Si-on-Si₀.₇₅Ge₀.₂₅(001) heterojunction with N incorporated on an interfacial Ge or Si lattice site, at a coverage of 1.66 × 10¹⁴ atoms cm⁻² / DFT-r2SCAN (remark: another sort of site lies lower; the alloy is an ordered stand-in; a nearly equal site gives another shift) / energy difference ΔE (Si site in the bulk-like region of Si₀.₇₅Ge₀.₂₅ minus main interfacial site): 0.08 eV / interstitial energy in the Si₀.₇₅Ge₀.₂₅ interior with respect to the main interface site: -0.35 eV / energy difference ΔE (Ge site in the bulk-like region of Si₀.₇₅Ge₀.₂₅ minus main interfacial site): 0.01 eV / energy change on moving the dopant from the main interface site to the Ge site in the sixth atomic layer on the Si₀.₇₅Ge₀.₂₅ side: 0.01 eV / energy to move the dopant from the main interface site to the Ge site in the third atomic layer of Si₀.₇₅Ge₀.₂₅: 0.03 eV / energy to move the dopant from the main interface site to the Si site in the third atomic layer of Si₀.₇₅Ge₀.₂₅: 0.02 eV